Calculated properties

alpha-lithium oxide by PBE -> formation energy -1.84 eV per atom; vs lab value: formation enthalpy = -596 kJ/mol (298 K)